CaI₆Sr₂, neutral calcium-site vacancy in a sheet, periodic cell with 45 atoms
functional: HISS
calculated largest E_g near the Fermi energy: 3.391 eV
calculated energy gap between occupied and unoccupied states: 1.952 eV
net μ_spin per cell: 2 μ_B
maximum local spin moment: 0.422 μ_B

AgF₂Na (P6₃/mmc, hexagonal), neutral antisite sodium on the silver sublattice, 32 atoms per supercell, pure elements as reference
functional: DFT (PBEsol)
formation enthalpy: -3.5 eV

KNaO (Cmmm, orthorhombic)
functional: PBEsol+D3(BJ)
calculated band gap E_g: 0.8 eV

GdTlSe2 (R-3m), (11-20) surface, 6.2 Å film
functional: DFT (r2SCAN)
maximum local spin moment: 6.778 μ_B

zircon-type ScPO4 (I41/amd)
functional: DFT (PBEsol)
unit-cell edge length a: 6.585 Å
unit-cell parameter c: 5.787 Å
density ρ: 3.704 g cm⁻³
avg. NN distance r_NN: 1.646 Å
average distance from Sc to its 8 nearest neighbors: 2.201 Å
lab value: a = 6.578, c = 5.796 Å (tetragonal), density = 3.71 g/cm³ (pretulite, calculated from X-ray cell)

ordered WSe₀.₅Te₁.₅, 2D form
functional: optPBE-vdW
remark: doubtful
CBM depth below vacuum: 3.8 eV

BeCd₃Te₆Zn₂ (P1, triclinic)
functional: hybrid DFT (HSE06)
calculated largest E_g near the Fermi energy: 2.111 eV
calculated energy gap between occupied and unoccupied states: 2.111 eV

ordered In₀.₁₂₅Ga₀.₃₇₅Al₀.₅Sb (C2, monoclinic)
functional: DFT (r2SCAN)
hole eff. mass (directional harmonic avg.): 0.125 mₑ